DFT results

Within transition-state theory on r²SCAN+rVV10, the reaction O-H* + ZrCp(NMe2)3 → O-Zr(C5H5)(NMe2)2* + HNMe2 (ZrCp(NMe2)3 = (cyclopentadienyl)tris(dimethylamido)zirconium) at a full inhibitor layer of (dimethylamino)trimethylsilane (bound by SiMe3(NMe2) + H* → SiC3H9* + C2H7N; 2.5 per nm²) on amorphous HfO2 with 6.7 OH/nm² (cell footprint 1.19 nm², gas pressure set to 10 Pa) (remark: not checked against measurements; a surface atom is drawn up, over an unknown barrier; an unconfirmed saddle; one patch of a glass that a learned potential made; other bonds change too; with estimated vibrations) is found to have a log10 of the net rate per site in s⁻¹ at 150 °C, for this reaction in the absence of competing ones of -21.5, a log10 of the net rate per site in s⁻¹ at 250 °C, for this reaction in the absence of competing ones of -18.4 and a log10 of the net rate per site in s⁻¹ at 350 °C, for this reaction in the absence of competing ones of -16.3.

The reaction Ru(tmm)(CO)3 → Ru(tmm)(CO)2* + CO* (Ru(tmm)(CO)3 = tricarbonyl(trimethylenemethane)ruthenium) at a full inhibitor layer of butanoic acid (bound by nPrCOOH → C4H7O2* + ½ H2; 5.6 per nm²), less one molecule per cell, on clean (100)-oriented TiN surface (cell footprint 1.78 nm², gas pressure set to 10 Pa) was studied in transition-state theory on rev-vdW-DF2//r²SCAN+rVV10 (remark: not checked against measurements; a higher saddle may lie on the way; from a constrained structure, not a true saddle; its electronic state is in doubt; with estimated vibrations), where its log10 of the net rate per site in s⁻¹ at 150 °C, for this reaction in the absence of competing ones equals -32.3, its log10 of the net rate per site in s⁻¹ at 250 °C, for this reaction in the absence of competing ones equals -26.6 and its log10 of the net rate per site in s⁻¹ at 350 °C, for this reaction in the absence of competing ones equals -22.7.

Within transition-state theory on rev-vdW-DF2//r²SCAN+rVV10, the reaction O-H* + HfCl4 → O-HfCl3* + HCl at a full inhibitor layer of (dimethylamino)trimethylsilane (bound by SiMe3(NMe2) + H* → SiC3H9* + C2H7N; 2.5 per nm²), less one molecule per cell, on OH-terminated α-cristobalite SiO2(101) (single silanols, 4.9 OH/nm²) (cell footprint 1.63 nm², gas pressure set to 10 Pa) (remark: not checked against measurements; from a constrained structure, not a true saddle; with estimated vibrations) is found to have a log10 of the net rate per site in s⁻¹ at 150 °C, for this reaction in the absence of competing ones of 2.8, a log10 of the net rate per site in s⁻¹ at 250 °C, for this reaction in the absence of competing ones of 2.1 and a log10 of the net rate per site in s⁻¹ at 350 °C, for this reaction in the absence of competing ones of 1.6.

Within transition-state theory on r²SCAN+rVV10, the reaction HfCp(NMe2)3 → Hf(C5H5)(NMe2)2* + NMe2* (HfCp(NMe2)3 = (cyclopentadienyl)tris(dimethylamido)hafnium) at a full inhibitor layer of 1-octanethiol (bound by OctSH → C8H17S* + ½ H2; 6.1 per nm²) on bare W(110) (1.48 nm² cell, gas at 10 Pa) (remark: not checked against measurements; a structure isn't fully relaxed; a surface atom is drawn up, over an unknown barrier; from a constrained structure, not a true saddle; the final products' energy is unknown; with estimated vibrations) is found to have a log10 of the net rate per site in s⁻¹ at 150 °C, for this reaction in the absence of competing ones of -137.5, a log10 of the net rate per site in s⁻¹ at 250 °C, for this reaction in the absence of competing ones of -112.6 and a log10 of the net rate per site in s⁻¹ at 350 °C, for this reaction in the absence of competing ones of -95.7.

The reaction [C5H7O2]* + Ru(cymene)(chd) → [C5H7O2]Ru(cymene)* + chd (Ru(cymene)(chd) = (1,3-cyclohexadiene)(p-cymene)ruthenium) at a full inhibitor layer of acetylacetone (enol) (bound by Hacac → C5H7O2* + ½ H2; 2.5 per nm²) on clean (0001) surface of ruthenium (cell footprint 1.57 nm², gas pressure set to 10 Pa) was studied in transition-state theory on r²SCAN+rVV10 (remark: not checked against measurements; from a constrained structure, not a true saddle; other bonds change too; the products lie above the transition state; with estimated vibrations), where its log10 of the net rate per site in s⁻¹ at 150 °C, for this reaction in the absence of competing ones equals -23.4, its log10 of the net rate per site in s⁻¹ at 250 °C, for this reaction in the absence of competing ones equals -18.6 and its log10 of the net rate per site in s⁻¹ at 350 °C, for this reaction in the absence of competing ones equals -15.4.

The reaction C4H11O3Si* + H2 → Si(nBu)(OH)3 + H* at a full inhibitor layer of butyltrihydroxysilane (bound by Si(nBu)(OH)3 → SiC4H11O3* + ½ H2; 5.4 per nm²) on clean (111) surface of copper (cell footprint 1.48 nm², gas pressure set to 10 Pa) was studied in transition-state theory on rev-vdW-DF2//r²SCAN+rVV10 (remark: r2SCAN+rVV10 missed its lab check on layers' densities and losses; may be too slow, as its settled product isn't used; other bonds change too; the reference surface relaxed to a lower form; the saddle may be that of another motion; the top comes before the co-reactant splits), where its log10 of the net rate per site in s⁻¹ at 150 °C, for this reaction in the absence of competing ones equals -13.3, its log10 of the net rate per site in s⁻¹ at 250 °C, for this reaction in the absence of competing ones equals -10.2, its log10 of the net rate per site in s⁻¹ at 350 °C, for this reaction in the absence of competing ones equals -8.1 and its log10 of the net rate per site in s⁻¹ at 450 °C, for this reaction in the absence of competing ones equals -6.6.

The reaction Si-H* + Hf(NMe2)4 → Si-NMe2* + HfH(NMe2)3 (Hf(NMe2)4 = tetrakis(dimethylamido)hafnium) on β-Si3N4(0001) with 6.0 Si-H and 6.0 NH per nm² (1.50 nm² cell, gas at 10 Pa) was studied in transition-state theory on optB88-vdW//r²SCAN+rVV10 (remark: r2SCAN+rVV10 missed its lab check on sticking probabilities; with estimated vibrations), where its log10 of the net rate per site in s⁻¹ at 150 °C, for this reaction in the absence of competing ones equals -13.0, its log10 of the net rate per site in s⁻¹ at 250 °C, for this reaction in the absence of competing ones equals -11.9, its log10 of the net rate per site in s⁻¹ at 350 °C, for this reaction in the absence of competing ones equals -11.1 and its log10 of the net rate per site in s⁻¹ at 450 °C, for this reaction in the absence of competing ones equals -10.5.